Computed values

| Formula | Space group | Theory | Mean atomic volume [A^3/atom] |
|---|---|---|---|
| IrAl3 | Cmcm | SOGGA11 | 15.6 |
| MgCd2STe2 | Imm2 | PBEsol | 30.1 |
| manganese chromium aluminum selenide (Mn2Cr3AlSe8) | R-3m | MACE-MPA-0 (machine-learned potential) | 21.8 |
| molybdenum tungsten osmium telluride (Mo3WOs2Te8) | P1 | PET-OMAD-S (machine-learned potential) | 24.7 |
| Ba6In4O10TeSe | I4/mmm | MACE-MPA-0 (machine-learned potential) | 20.1 |
| LuAlF6 | Fm-3m | SevenNet-0 (machine-learned potential) | 15.4 |
| Sr2MgCd3Sb2Bi2 | Cm | PBEsol | 30.5 |
| scandium tantalum sulfide (ScTaS4) | P2/m | r2SCAN+D3(BJ) | 21.1 |
| Ga6PAs5 | C2 | PBEsol | 22.2 |
| NaSr2Pb2B3N6 | Fmmm | HISS | 15.2 |
| CaHOF | Pmn21 | PBEsol | 11.9 |
| WSTe | F-43m | PBEsol | 21.8 |